monoclinic K5AuI2Br2 (Cm) | BLYP (remark: doubtful: it includes the strain energy of another functional's geometry) | formation energy from the elements -1.51 eV/atom
monoclinic Cu3Si2 (C2/m) | DFT-r2SCAN | formation energy from the elements 0.10 eV/atom
NbMn4Mg (F-43m) | MS-B86bl (remark: doubtful) | formation energy from the elements 0.10 eV/atom
monoclinic K2PtSeS (C2/c) | PET-OMat-S (machine-learned potential) | formation energy from the elements -0.93 eV/atom
rhombohedral LaAgPdIn (R3m) | DFT-r2SCAN | formation energy from the elements -0.60 eV/atom
wurtzite-kesterite Ag2ZnSnS4 | PET-OMAD-S+D3(BJ) (machine-learned potential) | formation energy from the elements -0.44 eV/atom
tetragonal Zr3Te2 (I4/mmm) | r2SCAN+rVV10 (remark: doubtful: it includes the strain energy of another functional's geometry) | formation energy from the elements -0.86 eV/atom
rhombohedral ordered Mg0.6Zn0.4S (R3m) | PBEsol+D3(BJ) (remark: doubtful: it includes the strain energy of another functional's geometry) | formation energy from the elements -1.22 eV/atom
Cd2SeTe (P3m1) | DFT (LDA) (remark: doubtful: it includes the strain energy of another functional's geometry) | formation energy from the elements -0.40 eV/atom
Mg2Ta2Ti (I4/mmm) | DFT-PBEsol | formation energy from the elements 0.18 eV/atom
orthorhombic NaNO2 (Amm2) | DFT-r2SCAN | formation energy from the elements -0.88 eV/atom; vs experiment: NaNO2 (Imm2): formation enthalpy -0.931 eV/atom (298 K)
Sc4Ag4AlIn3 (Imm2) | PET-OMat-S (machine-learned potential) | formation energy from the elements -0.35 eV/atom
trigonal YIrCoO6 (P312) | DFT-PBEsol (remark: not the ground state) | formation energy from the elements -1.64 eV/atom
trigonal MoTiSiC3 (P3m1) | DFT-HSE06 | formation energy from the elements 0.12 eV/atom
orthorhombic Mg3Ni4Pd2Sb3 (Imm2) | GAM | formation energy from the elements -0.35 eV/atom
monoclinic SbS2 (C2/m) | HSE06+D3(BJ) | formation energy from the elements -0.35 eV/atom